First-principles data

Calculations on TaNb2Te6 in C2/m, no. 12 with optB86b-vdW yield a net spin moment of 0.00 μB/atom.
Calculations on HfCoNi in Imma, no. 74 with r²SCAN (remark: the magnetic order is undecided) yield a net spin moment of 0.00 μB/atom.
With HSE, we obtain for Be7Cd8SnSi16As32 in I-4 a net spin moment of 0.00 μB/atom.
Calculations on Bi3InTa12O36 in Cm, no. 8 with r2SCANh yield a net spin moment of 0.00 μB/atom.